Within MS-PBEl, WMo2Te6 (C2/m) is found to have a theoretical energy gap of 0.00 eV.
As3Nb2PSi4V2 (No. 107) was studied in r²SCAN+SOC, where its theoretical energy gap equals 0.00 eV.
SO3 (P6322) was studied in r²SCAN, where its theoretical energy gap equals 0.00 eV.
MgSnZn (No. 194) was studied in HSEsol, where its theoretical energy gap equals 0.00 eV.